formula, space group, system, method, remark, calculated band-gap energy [eV]
Ta2Pd, P4/nmm, -, HSE06 hybrid DFT, -, 0.00
Mg4Rh3Cu(100) surface, I4/mmm, t_film = 10.9 Å, r²SCAN+rVV10, -, 0.00
V8W, I4/mmm, "(101) surface, 11.3 Å film", DFT (PBEsol), -, 0.00
Sc3GeTe2(010) surface, C2/c, t_film = 6.0 Å, HSE06 hybrid DFT, -, 0.00
Sc3Sn5, P-62m, -, MS2, -, 0.00
PbCdSnTe3, Imm2, "(010) surface, 6.3 Å film", DFT-LDA, -, 0.20
MgLaNi2Ga2(11-20) surface, P-3m1, t_film = 8.4 Å, HSE06 hybrid DFT, -, 0.00
Hf3ZrBi2P2, P3m1, -, r2SCAN meta-GGA, -, 0.00
Ni5Ge(010) surface, Cmmm, t_film = 5.2 Å, HISS, -, 0.00
IrAsTe(001) surface, P2_1/c, t_film = 6.2 Å, LAK, -, 0.00
Na2TcI6, R-3, "two-dimensional (2D) nanosheet, 2L", vdW-DF3-opt1, -, 0.00
Ti5FeN6, C2/m, "(010) surface, 13.4 Å film", HSE12s, not the ground state, 0.00
YNbAsO(100) surface, P4/nmm, t_film = 9.8 Å, HISS, -, 0.00
Ti2Ag5(110) surface, I4/mmm, t_film = 8.2 Å, r2SCAN meta-GGA, -, 0.00
potassium hexafluorophosphate, R-3, -, HSE12s, -, 10.78
RhAsTe, P21/c, "(010) surface, 6.2 Å film", r2SCAN meta-GGA, -, 0.22